Simulation summary

| crystal | space group | case | theory | remark | result |
|---|---|---|---|---|---|
| the gas-phase dissociative ionization e⁻ + SiMeCl → SiCl + CH3⁺ + 2 e⁻ | - | - | ωB97M-V//ωB97X-D3(BJ) | not checked against measurements | reaction threshold energy from thermochemistry at 0 K 12.93 eV |
| α-Al2O3 | - | complex of a germanium-on-aluminum substitution and an interstitial hydrogen atom (Ge_Al–H_i), charge -1, spin 1/2, about C3 symmetry, nucleus: O with 4 Al at 1.88 to 1.99 Å and 1 H at 2.05 Å, 3.1 Å from the atom with the most spin, mean of 3 alike | r2SCAN on HSE06 geometries | in a test radical the isotropic part was over 25% off the all-electron value | isotropic hyperfine interaction with the oxygen-17 nucleus -7.08 MHz; oxygen-17 anisotropic hyperfine constant b, defined by A∥ = a + 2b -1.70 MHz |
| anatase TiO2 | - | complex of a fluorine-on-oxygen substitution and an interstitial hydrogen atom (F_O–H_i), charge +2, C1 but nearly Cs symmetry, local vibrational mode: the highest of 2, mainly a stretch of O-H | DFT (r2SCAN) | the defect's name may not fit its relaxed structure | mode kinetic energy fraction on the defect H 0.94; modal KE fraction (O neighbour, 0.98 Å from defect H) 0.06; tilt of the defect H atom's oscillation direction away from the c-axis 84 deg |
| amorphous SiO2 with 4.1 OH groups/nm² | - | Si atom (in a molecule with no bond to the surface; bonded to 3 C and Cl) of intact adsorbed SiMe3Cl, coverage 0.69 × 10¹⁴ cm⁻² | HSE06 ΔSCF on r2SCAN+rVV10 geometries | its lab check passed, but had no case like this; one small patch, and a learned potential made the glass; the surface is metastable, as it has a lower form | Si 2p3/2 XPS binding energy referred to the vacuum level of the surface before adsorption and calibrated to a single measured peak 106.81 eV; Si 2p3/2 chemical shift referenced to the substrate's own Si 2p3/2 line -2.11 eV |
| beta-SiC | - | tungsten-on-carbon substitution (W_C), +2 charge state, W displaced from the lattice site on relaxation, without phonon–carrier scattering | PBEsol (partly with r2SCAN force constants) + T-matrix and Boltzmann transport | the same calculation in r2SCAN missed its lab check on dopants that give free carriers; the defect's scattering is probably a little low; may not be converged in the phonon mesh; from a small supercell, whose images affect the defect strongly | critical defect concentration for a 10% drop in κL at room temperature 1.1e+18 per cm³; critical defect concentration for a 50% drop in κL at room temperature 2.2e+19 per cm³ |
| gaseous CH2CHCF2 | - | - | ωB97M-V//ωB97X-D3(BJ) | not checked against measurements | adiabatic ionization potential 7.64 eV |
| reaction Ta(N(CH3)2)5(NH)* → Ta(N(CH3)2)5* + NH* on N-terminated ε-TaN(10-11) | - | - | rev-vdW-DF2 | this method missed its lab check | Ea from the adsorbed reactant 0.36 eV |
| free pair of neutral hydrogen and helium atoms | - | lowest state found, referenced to the free atoms | scalar-relativistic MP2 | not checked against measurements | interatomic potential at 2 Å 0.096 eV; interatomic potential at 2.2 Å 0.048 eV |
| the aqueous conversion of [CdCl2(OH)(H2O)2]⁻ (trigonal bipyramidal, singlet) to [CdCl2(OH)(H2O)]⁻ (tetrahedral, singlet) | - | balanced by liquid water | ωB97M-V/SMD//B3LYP-D4 with no outer waters | not checked against measurements | standard Gibbs free energy change at 25 °C 1.7 kJ/mol |
| 2×1 reconstruction of the Si0.5Ge0.5 (100) surface terminated with one hydrogen per dimerized atom | - | reaction Ge-H* + SiH3Me → Ge-SiH2Me* + H2 (SiH3Me = methylsilane), surface cell area 1.22 nm², p = 10 Pa | transition-state theory on optB88-vdW//r2SCAN+rVV10 | r2SCAN+rVV10 missed its lab check on sticking probabilities; one random arrangement of the alloy | log10 of the first-order rate constant for reaction of the adsorbed species, in s⁻¹, at 250 °C -4.7 |
| Mo3Pt2N | P4132 | r2SCAN structure | LAK | - | resistivity–mean free path product, constant-λ approximation 73.0 ×10⁻¹⁶ Ω m² |
| Mo(110) (clean surface) | - | bis(ethylcyclopentadienyl)ruthenium adsorbed on a full inhibitor layer of (dimethylamino)trimethylsilane (bound by SiMe3(NMe2) → SiC5H14N* + ½ H2; 2.0 per nm²), A = 1.54 nm² per cell | transition-state theory on r2SCAN+rVV10 | not checked against measurements; the adsorbed precursor has a lower state, perhaps behind a barrier; with estimated vibrations | kB T² d ln k_des/dT for molecular desorption at 250 °C 0.67 eV; log10(ν_des / s⁻¹) for desorption of the intact molecule at 250 °C 18.2; log10(k_des/s⁻¹) for molecular desorption at 150 °C 10.3; log10(k_des/s⁻¹) for molecular desorption at 250 °C 11.8; log10(k_des/s⁻¹) for molecular desorption at 350 °C 12.8 |
| zinc-blende InAs | F-43m | interstitial copper atom (Cu_i), defect charge +1, carrier-phonon scattering not included | r2SCAN + T-matrix and Boltzmann transport | this method missed its lab check on dopants that give free carriers; the defect's scattering is probably a little low; the host's gap nearly or wholly closes in this functional | critical defect concentration for a 10% drop in κL at room temperature 1.2e+19 per cm³; critical defect concentration for a 50% drop in κL at room temperature 2.5e+20 per cm³ |
| amorphous 1:2:1 indium-gallium-zinc oxide | - | O atom (bonded to 1 Ga and 2 Zn; 3.49 Å from the defect) at an O vacancy (charge 0; the missing O was bonded to 1 In, 2 Ga and 1 Zn; nearest metals Ga at 1.6 Å, In at 1.6 Å, Zn at 1.9 Å, Ga at 3.2 Å and Ga at 3.2 Å) | LAK on r2SCAN geometries | such values missed their lab check; a learned potential made the glass; includes a lasting rearrangement of the glass | ¹⁷O quadrupolar coupling constant C_Q 3.89 MHz |
| bare Cu(111) slab | - | surface Cu atom (bonded to 9 Cu, and to Ga of the adsorbate; level with the adsorbate-free surface's top heavy atom; one of 3 alike) beside intact adsorbed GaEt3, coverage 1.14 × 10¹⁴ cm⁻² | r2SCAN on r2SCAN+rVV10 geometries | - | Cu Bader charge (ground state) -0.01 e; Bader charge of Cu with the core hole (hole charge included) 0.49 e |
| single Na atom on freestanding 1H-TaS2 monolayer with an S divacancy formed by removing the top and bottom S atoms of one column | - | - | r2SCAN+rVV10 on rev-vdW-DF2 geometries | this method missed its lab check; noisy, as this method makes the sheet falsely magnetic | binding energy at the most stable site, relative to the free atom (positive = bound) 2.88 eV; penetration transition-state energy vs. free atom 0.49 eV; lowest-energy-site energy with respect to an adatom on the pristine monolayer 0.21 eV; energy change from an adatom on the pristine sheet to the transition state for crossing the sheet 3.57 eV |
| Al/Ni-terminated NiAl(110) with adsorbed Al(CH3)2 | - | - | rev-vdW-DF2 | this method missed its lab check | ΔEf (vs. Al(s), CH4(g), H2(g)) 0.21 eV |
| Mn segregant at the O-terminated Rh(111)/SiO2(0001) coincidence interface (SiO2 as α-quartz) | - | one impurity atom per 0.81 nm², near-coincidence match of 13:4 surface cells, in-plane rotation 13.9°, misfit accommodated by straining SiO2 -1.5% and -1.5% | DFT (r2SCAN) | not checked against measurements; an idealized interface, with no sites tried inside the SiO2 | E_seg at the most favorable segregation site, relative to a substitutional site in bulk Rh (negative if bound) -1.06 eV |
| all-amorphous HfO2-on-In3GaZn2O8 stack | - | O atom (bonded to 1 Ga at 1.80 Å, 1 Zn at 1.95 Å and 1 In at 2.14 Å; 3.0 Å from the defect's centre; 1.7 Å into the amorphous In3GaZn2O8 from the interface) at an O vacancy with added F (charge +1; 0.6 Å into the amorphous In3GaZn2O8 from the interface) in a stack | HSE06 ΔSCF | atoms' shifts narrowly missed their lab check; one small model of the interface; includes a wider rearrangement of the stack | change in the same atom's O 1s binding energy on introducing the defect -0.40 eV |
| gas-phase dissociative electron attachment e⁻ + Si(iPr)Cl2 → Si(iPr)Cl⁻ + Cl | - | - | r2SCAN-D4//ωB97X-D3(BJ) | not checked against measurements | reaction threshold energy from thermochemistry at 0 K 2.59 eV |
| the gas-phase ion-pair formation e⁻ + RuF3Cl → RuF2Cl⁺ + F⁻ + e⁻ | - | - | r2SCAN-D4//ωB97X-D3(BJ) | not checked against measurements; a ground state's spin is unsure | reaction threshold energy from thermochemistry at 0 K 10.25 eV |
| SiBr3CH3–TiSi2(131) adsorption system (Strukturbericht C54 substrate, Si/Ti termination, Miller indices in the a < b < c setting) | - | - | rev-vdW-DF2 | this method missed its lab check | ΔE_ads (negative for stable adsorption) -1.16 eV; formation energy with CH4(g), SiH4(g), HBr(g) and H2(g) as reference species -3.41 eV |
| amorphous 5:1:3 indium-gallium-zinc oxide | - | O atom (bonded to 2 In and 1 Ga; 3.79 Å from the defect) at interstitial H (charge +1; as a hydroxyl; nearest metals Zn at 2.4 Å, In at 2.7 Å, In at 2.9 Å, In at 2.9 Å and In at 2.9 Å) | DFT (r2SCAN) | such values missed their lab check; a learned potential made the glass; includes a lasting rearrangement of the glass | ¹⁷O quadrupolar coupling constant C_Q 4.93 MHz; EFG asymmetry parameter η 0.53 |
| the reaction H2* + Br* → HBr* + H* on Si-terminated tetragonal WSi2(112) | - | - | optB88-vdW//rev-vdW-DF2 | the same calculation in rev-vdW-DF2 missed its lab check | E_act vs. separately adsorbed reactants 1.10 eV |
| a-Si3N4 with 4.3 NH2/nm² and 4.3 NH/nm² | - | (cyclopentadienyl)tris(dimethylamido)hafnium adsorbed on a full inhibitor layer of butanoic acid (bound by nPrCOOH + NH2* → C4H7O2* + NH3; 4.3 per nm²), A = 1.16 nm² per cell | transition-state theory on r2SCAN+rVV10 | not checked against measurements; one patch of a glass that a learned potential made; the slab has a lower form; with estimated vibrations | kB T² d ln k_des/dT for molecular desorption at 250 °C 0.77 eV; log10(ν_des / s⁻¹) for desorption of the intact molecule at 250 °C 19.1; log10(k_des/s⁻¹) for molecular desorption at 150 °C 9.9; log10(k_des/s⁻¹) for molecular desorption at 250 °C 11.7; log10(k_des/s⁻¹) for molecular desorption at 350 °C 12.9 |
| cluster of 2 W atoms on the bare InP(110) surface | - | lowest-energy isomer located, incl. any surface reaction | r2SCAN+rVV10 | an atom lies within the surface; it reacts with the surface, and a lower structure may well be missing | shortest W-W distance in the cluster 3.00 Å; distance to the nearest surface P atom 2.28 Å; Σq_Bader over the cluster atoms 1.46 e; total Hirshfeld spin moment of the cluster 0.0 μ_B; cluster–substrate binding energy excluding the relaxation of the detached cluster (positive = bound) 9.52 eV |
| polar orthorhombic (Pca21) ZrO2 with Gd on 6.25% of the cation sites, Ge on 3.12% of the cation sites and compensating vacancies on 1.56% of the O sites | - | stress-free, one quasi-random Zr29Gd2GeO63 cell, single domain, axis 1 the long one and 3 along the polarization as counted from fluorite | hybrid DFT (HSE06) | not checked against measurements | piezoelectric coefficient d31 -1.7 pm/V; piezoelectric coefficient d32 -2.9 pm/V; piezoelectric coefficient d15 1.6 pm/V; piezoelectric coefficient d24 12.1 pm/V |
| gaseous CH2(SiMe3)2 | - | name: bis(trimethylsilyl)methane | CCSD(T)//ωB97X-D3(BJ) | - | vertical IP 9.75 eV; adiabatic ionization potential 8.85 eV |
| diamond-cubic Ge | Fd-3m | C on Ge's site next to a vacancy of Ge, net spin 2 μB at charge -2 and 1 μB at charge -3 | DFT (r2SCAN) | the spin is unsure; depends on the cell's size; one charge would lose its carrier to a band | mass-weighted structural difference ΔQ = (Σ mi ΔR_i²)^½ between charge states -2 and -3 1.40 amu^½ Å; maximum atomic displacement between charge states -2 and -3 0.06 Å |
| amorphous HfO2 sandwiched between TiN(001) electrodes with 5.2 additional O atoms/nm² | - | model's 4 O atoms bonded to two Hf in the amorphous HfO2 in a stack | PBEsol on r2SCAN geometries | atoms' shifts narrowly missed their lab check; one small model of the interface; the stack has a lower, rebuilt form; the shift's zero is unsure by a few tenths of an eV | average initial-state O 1s core-level shift relative to the mean line in amorphous HfO2 3 to 5.5 Å from the metal -0.52 eV; lowest oxygen 1s core-level binding-energy shift (initial state) from the average over the amorphous HfO2 region 3 to 5.5 Å from the metal -0.71 eV; maximum O 1s initial-state CLS with respect to the average line position 3–5.5 Å from the metal in a-HfO2 -0.42 eV |
| surface reaction Mo(NH)(CO)(ads) → Mo(CO)(ads) + NH(ads) on Mo/N-terminated β-Mo2N(001) | - | - | rev-vdW-DF2 | this method missed its lab check | Ea from the adsorbed reactant 0.92 eV |
| hydroxylated β-Ga2O3(010) with 5.8 terminal and 5.8 bridging OH/nm² | - | reaction O-H* + ZrCl4 → O-ZrCl3* + HCl (first ligand exchange), A = 1.37 nm² per surface cell | ωB97M-V//r2SCAN+rVV10 | not checked against measurements | adsorption energy before reaction (negative if bound) -2.57 eV; energy of the separated products relative to the separated reactants, at the best site found -2.19 eV |